Computed values

compound & space group & case & method & remark & result \\
\hline
platinum dialuminide (PtAl$_2$) & Fm$\bar{3}$m, no. 225 & Cr dissolved, rich limits from the elemental reference phases or the onset of spontaneous vacancy formation, neglecting secondary compound phases & RPBE on r2SCAN geometries & the same calculation in r2SCAN missed its lab check & equilibrium activation energy of diffusion by Al vacancies, from its most stable site (Pt-rich) 1.70 eV; equilibrium activation energy of diffusion by Al vacancies, from its most stable site (Al-rich) 3.33 eV \\
purple plague (AuAl$_2$) & Fm$\bar{3}$m, no. 225 & Zr dissolved, rich limits from the elemental reference phases or the onset of spontaneous vacancy formation, neglecting secondary compound phases & optB86b-vdW on r2SCAN geometries & the same calculation in r2SCAN missed its lab check & equilibrium activation energy of diffusion by Al vacancies, from its most stable site (Au-rich) 1.76 eV; equilibrium activation energy of diffusion by Al vacancies, from its most stable site (Al-rich) 2.42 eV \\
rhodium aluminide (RhAl) & Pm$\bar{3}$m, no. 221 & Ir dissolved, rich limits from the elemental reference phases or the onset of spontaneous vacancy formation, neglecting secondary compound phases & PBEsol on r2SCAN geometries & the same calculation in r2SCAN missed its lab check; this route is in doubt & equilibrium activation energy of diffusion by Al vacancies, from its most stable site (Rh-rich) 2.85 eV; equilibrium activation energy of diffusion by Al vacancies, from its most stable site (Al-rich) 8.66 eV \\
niobium trialuminide (NbAl$_3$) & I4/mmm, no. 139 & In dissolved, rich limits from the elemental reference phases or the onset of spontaneous vacancy formation, neglecting secondary compound phases & RPBE on r2SCAN geometries & the same calculation in r2SCAN missed its lab check & equilibrium activation energy of diffusion by Al vacancies, from its most stable site (Nb-rich) 2.22 eV; equilibrium activation energy of diffusion by Al vacancies, from its most stable site (Al-rich) 2.78 eV \\
OsAl & Pm$\bar{3}$m, no. 221 & Re dissolved, rich limits from the elemental reference phases or the onset of spontaneous vacancy formation, neglecting secondary compound phases & RPBE on r2SCAN geometries & the same calculation in r2SCAN missed its lab check & equilibrium activation energy of diffusion by Al vacancies, from its most stable site (Os-rich) 6.71 eV; equilibrium activation energy of diffusion by Al vacancies, from its most stable site (Al-rich) 8.37 eV \\